Computed values

At the r²SCAN level, N1 O1 Ti6 (space group #163) shows a magnetization M of 0.00 Bohr magnetons per atom. At the GGA-PBEsol level, Ir3Si (space group I4/mcm) shows a magnetization M of 0.00 Bohr magnetons per atom. At the r²SCAN+rVV10 level, Mg7O6(OH)F (space group P-3m1) (remark: or more) shows a m*e along the heaviest axis of 50 m0 and a mh* along the heaviest direction of 50 m0. At the r²SCAN+rVV10 level, the (001) surface of BaHgSe2 (space group I4/mcm) shows a surface energy per unit area of 0.47 J m-2. At the r²SCAN+U level, CaFeTiSb2(PO4)6 (space group R3) (remark: the magnetic order is undecided) shows a magnetization M of 0.11 Bohr magnetons per atom. According to r²SCAN, Na2CrO4 (space group Fddd) has a modulus of rigidity of 19 GPa and a modulus of elasticity of 50 GPa. At the r²SCAN level, MgNiO3 (space group R-3) (element: O) shows an O vacancy formation energy E_vac at the surface of 1.63 eV. At the r²SCAN+rVV10 level, GeS (space group P3m1) shows a D_calc of 3.85 g/cc, an energy relative to competing phases of 87 meV atom⁻¹ and an atomization energy per atom of 3.78 eV atom⁻¹. Measurements on GeS (Pnma) find a cohesive energy of 715 kJ/mol (heats of formation). Measurements on GeS (amorphous) find a density of 3.31 g/cm³. According to r²SCAN, Ba1 Ge2 Tc8 Ti10 (space group #129) has a magnetization M of 0.00 Bohr magnetons per atom. At the r²SCAN+U level, O4 Pb1 Zn2 (space group #65) shows a D_calc of 7.77 g/cc and an energy relative to competing phases of 220 meV atom⁻¹. According to DD-r²SCANH with spin-orbit coupling, Cd1 In1 P1 Se1 (space group #160) has a difference between the lowest direct and fundamental band gaps (E_dir − Eg) in DD-r2SCANH of 0.00 eV. At the derived from HSE06, and from the study of a defect (r²SCAN, against HSE06's band edges) level, interstitial H in Bi2Si2O7 (space group C2/m) shows a H⁺ formation energy at the hydrogen donor level of 1.10 eV.